Computed values

1. Cr3Ge in Pm-3n: r2SCAN magnetization M 0.0 Bohr magnetons per atom
2. Cr2CuSe2SCl in P41: r2SCAN magnetization M 0.9 Bohr magnetons per atom
3. KCr3Te3 in P63/m: PBE magnetization M 0.0 Bohr magnetons per atom
4. ordered Zr0.25Ti0.75Ni3 in R-3m: r2SCAN magnetization M 0.0 Bohr magnetons per atom
5. GdNaO2 in I41/amd: PBE magnetization M 0.0 Bohr magnetons per atom
6. KMnCl4 in R-3: PBE magnetization M 0.7 Bohr magnetons per atom
7. RbK2VO4 in Cc: r2SCAN magnetization M 0.0 Bohr magnetons per atom
8. Cs4Pd3Pt2 in P63/mmc: r2SCAN magnetization M 0.2 Bohr magnetons per atom
9. Tl5Sm3 in Cmcm: PBE (remark: 4f moments left out) magnetization M 0.0 Bohr magnetons per atom
10. K2MgZrS4 in P2/m: PBE magnetization M 0.0 Bohr magnetons per atom
11. KAuSn in P63/mmc: PBE magnetization M 0.0 Bohr magnetons per atom
12. InCu4Zr in F-43m: PBE magnetization M 0.0 Bohr magnetons per atom
13. Cr2SrO4 in Fd-3m: PBE magnetization M 0.9 Bohr magnetons per atom
14. AgSmGe in P-62m: PBE (remark: 4f moments left out) magnetization M 0.0 Bohr magnetons per atom
15. Ru2CaB2 in P2/m: r2SCAN magnetization M 0.0 Bohr magnetons per atom
16. BePtMn in P-62m: r2SCAN magnetization M 0.4 Bohr magnetons per atom
17. CsH4BO4 in P4/n: PBE magnetization M 0.0 Bohr magnetons per atom
18. RuFe3K4O8 in P-4: r2SCAN magnetization M 0.0 Bohr magnetons per atom
19. chalcopyrite-type ZnSiP2: LAK magnetization M 0.0 Bohr magnetons per atom
20. AlOF in Pmmn: HSE06+D3 magnetization M 0.0 Bohr magnetons per atom
21. ilmenite-type NiMnO3 in R-3: r2SCAN+U+rVV10 magnetization M 0.2 Bohr magnetons per atom [lab value: saturation moment per atom 0.152 μB (0 K)]
22. Fe2Ni3TeO9 in P63cm: r2SCAN magnetization M 0.3 Bohr magnetons per atom
23. ordered Mg0.75Zn0.25O in P2/c: r2SCAN magnetization M 0.0 Bohr magnetons per atom
24. SnInNa in P3112: r2SCAN magnetization M 0.0 Bohr magnetons per atom
25. RaCO3 in P63mc: r2SCAN magnetization M 0.0 Bohr magnetons per atom
26. KSnI3 in Cmcm: r2SCAN magnetization M 0.0 Bohr magnetons per atom
27. Pt3Rh6B in P-31m: r2SCAN magnetization M 0.3 Bohr magnetons per atom
28. ScCN2F in Pmmm: r2SCAN magnetization M 0.0 Bohr magnetons per atom
29. CrCsF4 in P-1: r2SCAN+U magnetization M 0.5 Bohr magnetons per atom
30. YReB4 in Cmmm: PBE magnetization M 0.0 Bohr magnetons per atom
31. PdCaF6 in Fm-3m: r2SCAN magnetization M 0.0 Bohr magnetons per atom
32. FeLaI3Cl3 in R3: r2SCAN+rVV10 magnetization M 0.0 Bohr magnetons per atom